Crystal  Space group  Case  Functional  Remark  Result
tetragonal MnNi₆Pt  P4/mmm  -  DFT (LDA)  -  DOS within ~0.2 eV of EF 1.785 states/eV per atom; spin polarisation near the Fermi level -14.21 %; maximum atom-resolved spin moment 2.690 μ_B
LuNi2B2C  I4/mmm  +3.6% biaxial strain in the (110) plane, other dimensions held  optB88-vdW  -  DOS within ~0.2 eV of EF 0.518 states/eV per atom; elastic strain energy 36.84 meV/atom; average in-plane stress (tensile positive) 14.24 GPa
Ti2Ag  I4/mmm  at 1.5 GPa  DFT-PBEsol  doubtful: the average over energy may be far from the value at the Fermi level itself, and can even change the other way  DOS within ~0.2 eV of EF 0.693 states/eV per atom
MnNi2Al  Fm-3m  -  DFT-PBEsol  -  DOS within ~0.2 eV of EF 0.660 states/eV per atom; mean Fermi velocity ⟨vF⟩ 4.311 10⁵ m/s; spin polarisation near the Fermi level -33.29 %; maximum atom-resolved spin moment 3.190 μ_B
trigonal CrFeSb₂  P-3m1  -  optB88-vdW  -  DOS within ~0.2 eV of EF 0.764 states/eV per atom; mean Fermi velocity ⟨vF⟩ 3.174 10⁵ m/s; spin polarisation near the Fermi level 51.02 %; maximum atom-resolved spin moment 2.575 μ_B
orthorhombic BaCu₃O₄  Cmmm  under biaxial strain of +3% in the (001) plane  PBEsol+SOC  -  DOS within ~0.2 eV of EF 0.398 states/eV per atom
monoclinic GeNi₃PtSi₃  Pm  under biaxial strain of +1.2% in the (010) plane  DFT (LDA)  -  DOS within ~0.2 eV of EF 0.333 states/eV per atom
tetragonal AsBiGa₂  P-4m2  pressurized to 0.5 GPa  optB86b-vdW  -  DOS within ~0.2 eV of EF 0.425 states/eV per atom; mean Fermi velocity ⟨vF⟩ 9.835 10⁵ m/s